Calculated properties

RhPtCu6 (P-6m2), neutral antisite Pt on the Cu sublattice (site 1 of 2), 24-atom cell, from the pure elements
functional: PET-MAD-S 1.6 (machine-learned potential)
formation energy: -0.09 eV